Crystal  Space group  System  Theory  Result
In₃Ga₂As₃Sb₂  Imm2, orthorhombic  -  DFT (r2SCAN)  cell volume per atom 28.6 Å3/atom
gallium niobate (GaNbO₄)  C2/m, monoclinic  +4.5% biaxial (010) strain at constant perpendicular cell length  AK13  theoretical minimum vertical band gap 4.179 eV